| compound | space group | functional | remark | result |
|---|---|---|---|---|
| TiNb$_{2}$C$_{2}$(01$\bar{1}$5) surface | R$\bar{3}$m | DFT (r2SCAN) | - | specific surface energy 2.2 J m⁻² |
| Zr contact to SiGe(110) | - | DFT (r2SCAN) | - | interface energy -1.84 J m⁻² |
| P6$_{3}$/mmc Re(0001) deposited on F$\bar{4}$3m BAs(110) | - | r2SCAN+rVV10 | this method failed a lab check: work of separation | work per unit area to separate the interface into two free surfaces 3.02 J m⁻² |
| Fm$\bar{3}$m KCl(100)/Pa$\bar{3}$ RuTe$_{2}$(100) heterostructure | - | r2SCAN+rVV10 with HSE06 band edges | - | barrier height for holes going from the film to the substrate -2.02 eV; barrier height for electrons going from the substrate to the film 3.88 eV |